Calculated properties

crystal, symmetry, system, theory, remark, result
2H-aluminum nitride, -, "Ge–S complex (Ge_{Al}–S_{N}), in its lowest form at each charge", DD-r2SCAN, the pair may not be bound; not checked against measurements, "lowest principal value of the defect elastic dipole, q = +2, Fermi energy at the valence-band maximum (expansion positive) 11.2 eV; second-largest principal value of the elastic dipole tensor Pij at q = +2 with the Fermi level at the valence band edge (positive sign for expansion) 11.5 eV; elastic dipole tensor, max. principal value (q = +2, EF at VBM, > 0 for expansion) 28.6 eV"
hexagonal La2O3, P-3m1, "Y on La's site next to interstitial O, charge -1, spin 1/2, about Cs symmetry, nucleus: La with 7 O at 2.35 to 2.73 Å, 3.93 Å from the atom with the most spin", DD-PBE0 on HSE06 geometries, this charge is never the stable one; the isotropic part lacks core polarization, isotropic HFCC for lanthanum-139 23.3 MHz; b(¹³⁹La) (A∥ = a_iso + 2b) 10.6 MHz
α-beryllium oxide, -, Pt replacing Be (Pt_{Be}), r2SCAN with HSE06 band edges, a further charge may be stable; the carriers may be the host's own; a charge may not be stable, maximum stable charge state 3 e
gaseous Ga(iPr), -, name: isopropylgallium, binary-encounter-Bethe (BEB) theory on G0W0 levels//ωB97X-D3(BJ), not checked against measurements, ionization rate constant Kiz for Maxwellian electrons at Te = 2 eV 8.2e-16 m³/s; ionization rate constant Kiz for Maxwellian electrons at Te = 3 eV 4.6e-15 m³/s; ionization rate constant Kiz for Maxwellian electrons at Te = 5 eV 2.3e-14 m³/s; ionization rate constant Kiz for Maxwellian electrons at Te = 10 eV 1e-13 m³/s
BN, F-43m, "Co on B's site, charge +1, spin 1/2, about Cs symmetry, nucleus: N with 3 B at 1.52 to 1.56 Å and 1 Co at 1.74 Å, 1.74 Å from the atom with the most spin", PBEsol on HSE06 geometries, -, a_iso(¹⁴N) 6.11 MHz; dipolar hyperfine coupling T of ¹⁴N (A∥ = A_iso + 2T) 8.09 MHz; e²Qq/h (¹⁴N) -0.69 MHz; Voronoi spin population of the atom 0.127 electrons
adlayer of CO on Al-terminated D023-ZrAl3(110), -, 1.47 nm² cell, optB88-vdW//rev-vdW-DF2, not checked against measurements, "average E_ads at 12.2 adsorbates/nm², negative for exothermic adsorption -0.72 eV"
polar orthorhombic (Pca21) HfO2 with Y on 12.5% of the cation sites and compensating vacancies on 3.12% of the O sites, -, "(111) film at 0% biaxial strain, one quasi-random Hf28Y4O62 cell, lowest unconstrained path found for polarization reversal in 32 formula units", DFT (PBEsol), not checked against measurements, energy barrier for polarization reversal 33.8 meV per formula unit
a regular Ge-Ge bond near the interface of GeO2 on Ge(001) (model 2), -, "0.3 Å into the Ge from interface 1, at a site bonded to 3 Ge + 1 O", HISS, one site in one model; shallow levels aren't counted, Fermi-level-independent charge state within the band gap of Ge 0.00 e
IGZO (InGaZnO4), P2/m, "Sn–vacancy complex (Sn_{Ga}–v_{Ga}), with its cations ordered, net spin 2 μB at charge 0 and 1 μB at charge -1", DD-r2SCAN, one charge is never the lowest (negative U); the spin is unsure; such values missed their lab check, "Franck–Condon relaxation energy in charge state 0 after a vertical transition from charge state -1 1.04 eV; S (q = 0, from the q = -1 geometry) 36; effective phonon energy at charge 0, 0/-1 configuration coordinate 24 meV; Franck–Condon relaxation energy in charge state -1 after a vertical transition from charge state 0 1.35 eV; S (q = -1, from the q = 0 geometry) 41; effective phonon energy at charge -1, 0/-1 configuration coordinate 29 meV"
CCHCHCHCCC/RuAl(110) with mixed Al/Ru termination, -, -, rev-vdW-DF2, -, "Bader charge on the adsorbate (net) -2.08 e; ΔWF on adsorption, 1.01 nm² per adsorbate -0.38 eV; highest harmonic wavenumber of the adsorbate 3078 cm-1"
"niobium (110) surface, bare before adsorption, with 9.8 × 10¹⁴ I atoms/cm² adsorbed", -, "reaction I(g) → I(surface), 0.92 nm² cell", rev-vdW-DF2//r2SCAN+rVV10, "r2SCAN+rVV10 missed its lab check; a rebuilt layer, which a real surface needn't reach", ΔEr averaged over coverage from 0 to this value -3.07 eV
short-circuited Pt(001)/BaTiO3(001)/Pt(001) capacitor with a tetragonal P4mm film, -, "17 cation planes thick, ending in BaO, fcc Pt strained to fit the film, abrupt single-domain model, with Ca in place of all the outermost cations at its top interface, polarized away from the top interface", r2SCAN+rVV10, not checked against measurements, out-of-plane polarization at the film center normalized to the bulk value 107 %
polar orthorhombic (Pca21) ZrO2 with Al on 6.25% of the cation sites and H on 3.12% of the anion sites, -, "stress-free, one quasi-random Zr30Al2O62H2 cell, uniform polarization reversal through the tetragonal structure", r2SCAN+rVV10, not checked against measurements, "energy barrier for polarization reversal 45.5 meV per formula unit; energy offset of the reversed-polarization state from the starting state, without dopant migration 35.7 meV per formula unit; spontaneous polarization Ps (half the switched charge along c) 48.0 μC cm⁻²"
"In-Ga-Zn oxide (amorphous, 1:4:1 metal atomic ratio)", -, "Zn atom (bonded to 4 O; 3.61 Å from the defect) at an O vacancy holding two H (charge 0; as two H on metals; the missing O was bonded to 2 Ga and 1 Zn; nearest metals Ga at 1.8 Å, Ga at 2.4 Å, Zn at 2.6 Å, Ga at 3.0 Å and Ga at 3.6 Å)", DFT (r2SCAN), not checked against measurements; a learned potential made the glass; includes a lasting rearrangement of the glass; with the core hole its sign may differ, initial-state Zn 1s core-level binding energy shift relative to the Zn average in the defect-free film 0.06 eV; initial-state ΔBE(Zn 1s) vs. the same atom without the defect 0.07 eV
tetragonal strontium titanate, -, "Ni replacing Ti (Ni_{Ti}), charge -1, spin 1/2, about C1 symmetry, nucleus: Ni with 6 O at 1.90 to 2.06 Å, part of the defect and with the most spin", DD-PBE0 on HSE06 geometries, "transition-metal guests' couplings missed their lab check; some of the distortion may be the host's own; the orbital term is left out, and may be large", b(⁶¹Ni) (A∥ = a_iso + 2b) -71.8 MHz
4H-silicon carbide, P63mc, "Ge–vacancy complex (Ge_{Si}–v_{Si}), on the hexagonal site of Si and the hexagonal site of Si, net spin 2 μB at charge 0 and 3 μB at charge -1, in a metastable form at charge 0", DD-r2SCAN, the same atoms are lower as another defect; may be a broken-symmetry spin state; the pair isn't bound at some charges; such values missed their lab check, "Franck–Condon relaxation energy in charge state 0 after a vertical transition from charge state -1 0.24 eV; S (q = 0, from the q = -1 geometry) 3.5; effective phonon energy at charge 0, 0/-1 configuration coordinate 54 meV; Franck–Condon relaxation energy in charge state -1 after a vertical transition from charge state 0 0.24 eV; S (q = -1, from the q = 0 geometry) 3.5; effective phonon energy at charge -1, 0/-1 configuration coordinate 54 meV"